Calculated properties

crystal, symmetry, case, method, remark, result
ordered In₀.₈Ga₀.₂As, Imm2, -, PET-OMAD-S+D3(BJ) (machine-learned potential), -, E_form -0.15 eV/atom
Lu₂CuAl₃, P3m1, on the lattice of Y2CuAl3, HSE06, -, density of states within about 0.2 eV of the Fermi energy 0.286 states/eV per atom
Hf₂Mo, Cmcm, -, HSE06, -, lowest q = 0 optical phonon frequency ν_opt (minus sign if imaginary) 77.06 cm^-1
K2NiF4-type Ca₂SiO₄, -, -, HSE06, -, theoretical smallest direct gap 6.952 eV
GaAl₂P₂As, I4̄m2, +1.5% biaxial strain in the (001) plane, PET-OMAD-S (machine-learned potential), -, mean atomic volume 21.4 Å3/atom
BaLaCa₂Pt, P4/mmm, -, PBEsol, -, incompressibility 33 GPa
H2Ba2SOI2, Cm, on the lattice of H2Pb2SOI2, DSH, -, theoretical smallest direct gap 4.831 eV
BaSr2Y, P4/mmm, -, HSE03, without LO-TO splitting, maximum zone-center phonon frequency (no LO-TO splitting) 117 cm^-1
La₃NOS₂, C2/m, +2.25% shear strain between [100] and [010], HSE06, -, theoretical band gap Eg 2.93 eV
LiAs₃O₈, C2/m, -, SevenNet-0 (machine-learned potential), without LO-TO splitting, maximum zone-center phonon frequency (no LO-TO splitting) 950 cm^-1
RbIn₂TlSe₄, P6̄m2, +2% biaxial strain in the (10-10) plane, WC, -, theoretical smallest direct gap 0.928 eV
inverse Heusler Mn2NiGa, F-43m, -, r2SCAN, -, E_form -0.19 eV/atom